When an ordered AlP0.5Sb0.5(11-20) slab (space group P3m1, trigonal) (18.4-Å-thick slab) is calculated with r2SCAN+D3(BJ), the E_vac − E_VBM is 4.83 eV. We ran BLYP on a neutral N vacancy (site 3 of 6) in InAl5N6 (space group Cm) (36-atom cell, from the pure elements) (remark: doubtful: it includes the strain energy of another functional's geometry) and found that its defect formation energy is 6.45 eV. When the neutral V_O defect (next to 3 Al and 1 Cu) in ordered Al0.5In0.5CuO2 (space group P-3m1, trigonal) (vs. pure elements, 32 atoms/cell) is calculated with SevenNet-l3i5+D3(BJ) (machine-learned potential), the defect formation energy is 5.49 eV. When TiSiC2 (space group P3m1, trigonal) is calculated with DFT (PBEsol), the calculated widest DOS gap near the Fermi level E_F is 0.783 eV and the calculated electronic gap between occupied and empty levels is 0.783 eV. We ran DFT (r2SCAN) on the hafnium niobium tungsten carbide HfNbW2C3 (space group R3m, rhombohedral) and found that its unit cell dimension a is 3.134 Å and its c-axis lattice parameter is 30.21 Å. Experimentally, InAs (F-43m) has a surface energy of 0.43 J/m² (single crystal, (110) face, indentation). We ran PET-MAD-S 1.6 (machine-learned potential) on a wurtzite indium arsenide(10-10) slab (18.7-Å-thick slab) and found that its surface energy is 0.50 J/m^2. We ran PBE+D3(BJ) on a sheet of InSbSTe2 (space group R3m, rhombohedral) (1L) (remark: doubtful) and found that its electron affinity χ is 4.84 eV. We ran DFT (PBE) on an orthorhombic tungsten diphosphide(010) slab (22.3-Å-thick slab) (remark: doubtful: it includes the strain energy of another functional's geometry) and found that its surface energy is 1.41 J/m^2. When intermetallic Au4CuAgSn6 (space group P3m1, trigonal) is calculated with MACE-MPA-0 (machine-learned potential), the average volume per atom is 23.2 Å3/atom. We ran DFT (PBE) on the (001) surface of Co3Ni2Si10 (space group C2/m) (8.1 Å film) and found that its mean NN distance is 2.301 Å, its height difference between the highest and lowest nuclei in the film is 7.170 Å and its minimum distance between any two atoms is 2.270 Å. We ran DFT (PBE) on the neutral V_Zn defect in zinc oxide (simulation box of 36 atoms) (remark: doubtful: the moment doesn't fit the electron count, so bands are partly filled on this k-mesh) and found that its total spin magnetic moment of the cell is 1.829 μ_B and its maximum atom-resolved spin moment is 0.250 μ_B. When the neutral V_Zr defect (site 2 of 2) in ordered Zr2Ga0.5Al0.5C (space group P-6m2, hexagonal) (vs. pure elements, 32 atoms/cell) is calculated with DFT (PBE), the defect formation energy is 5.53 eV. When a L11 NiCu(11-20) slab (6.2-Å-thick slab) is calculated with DFT (PBEsol) (remark: doubtful), the spin polarization ratio near the Fermi energy is -47.29 % and the maximum atom-resolved spin moment is 0.443 μ_B. We ran DFT (PBEsol) on the (100) surface of NaLaCd4P4 (space group P2/m) (14.0 Å film) and found that its calculated band gap is 0.90 eV. We ran DFT (r2SCAN) on intermetallic Cu5NiAl2 (space group Pn-3m, cubic) and found that its heat of formation is -0.23 eV/atom. When ordered Cd0.25Zn0.75Se0.5S0.25Te0.25 (space group Cmm2, orthorhombic) is calculated with Stillinger-Weber (force field), the arithmetic mean of the Voigt and Reuss shear moduli is 32.77 GPa, the Hill Young's modulus E_H is 85.54 GPa, the maximum zone-centre vibrational frequency of the computational cell is 416.7 cm⁻¹ and the formation energy referenced to the Pmm2 phases of CdZn3Se3Te and CdZn3S3Te is 0.377 meV/atom. We ran SevenNet-0 (machine-learned potential) on the hafnium titanium carbide Hf2TiC3 (space group Immm, orthorhombic) and found that its frequency of the lowest Γ-point optical mode (negative values denote imaginary frequencies) is 124.3 cm⁻¹. We ran DFT (r2SCAN) on the F_O defect (next to 1 Sc and 2 Ta) in scandium tantalate (space group I-4m2, tetragonal) (x_F = 25%) (remark: doubtful) and found that its c-axis lattice parameter is 10.22 Å. When the neutral V_Nb defect (next to 4 C and 2 N) in Nb2CN (space group Pmm2, orthorhombic) (vs. pure elements, 32 atoms/cell) is calculated with DFT (PBEsol), the defect formation energy is 4.80 eV. We ran hybrid DFT (HSE06) on the Ge_Sb defect (next to 1 Ga and 3 In) in ordered In0.4Ga0.6As0.6Sb0.4 (space group P1, triclinic) (1 in every 6 substituted) and found that its calculated electronic gap between occupied and empty levels is 0.000 eV. When the F_O defect in hafnium oxide (space group P4_2/nmc, tetragonal) (biaxial ε_∥ = -3% on (001), 12.5% F) is calculated with DFT (PBEsol), the unit cell dimension a is 3.446 Å, the c-axis lattice parameter is 5.181 Å, the mean distance between the dopant and its 2 nearest neighbours is 2.267 Å and the change in cell volume per atom is -0.545 %. When CdZn3S3O (space group Amm2) is calculated with DFT (PBEsol), the maximum zone-centre vibrational frequency of the computational cell is 409.0 cm⁻¹ and the formation energy referenced to the Amm2 phases of CdZn3O4 and CdZn3S4 is 98.19 meV/atom. When ordered Ta0.75Nb0.25 (space group Fm-3m, cubic) is calculated with WC, the average DOS within approximately ±0.4 eV of the Fermi level is 1.332 states/eV per atom. When ordered Mg0.75Zn0.25Cl2 (space group P1, triclinic) is calculated with SevenNet-l3i5 (machine-learned potential), the arithmetic mean of the Voigt and Reuss shear moduli is 3.41 GPa, the Hill Young's modulus E_H is 8.20 GPa, the maximum zone-centre vibrational frequency of the computational cell is 350.7 cm⁻¹, the formation energy referenced to the Pna21 phases of ZnCl2 and MgCl2 is 1.724 meV/atom, the VRH Poisson's ratio is 0.201 and the speed of sound (longitudinal, polycrystalline) is 2.248 km s⁻¹.